| formula | space group | functional | remark | net magnetic moment μ [Bohr magnetons per atom] |
|---|---|---|---|---|
| orthorhombic Ag2 Au3 Sr3 | Cmcm, orthorhombic | r2SCAN+rVV10 | - | 0.00 |
| Na24Er7BiBr48 | P-1 | r2SCAN+rVV10 | 4f moments left out | 0.00 |
| orthorhombic Fe1 Hf48 Mg15 N16 | Fmm2, orthorhombic | GGA-PBEsol | the magnetic order is undecided | 0.00 |
| In2TeSe4 | I4/m | r²SCAN | - | 0.00 |
| monoclinic Ag4 Hg3 Se9 Sn2 | Cm, monoclinic | r2SCAN+rVV10 | - | 0.00 |
| orthorhombic Ba1 Nd4 Se6 | Cmcm, orthorhombic | r2SCAN+rVV10 | 4f moments left out | 0.00 |
| monoclinic B8 P8 Pd1 Si15 | C2, monoclinic | r²SCAN | - | 0.00 |
| orthorhombic B3 Hf2 | Cmcm, orthorhombic | r²SCAN | - | 0.00 |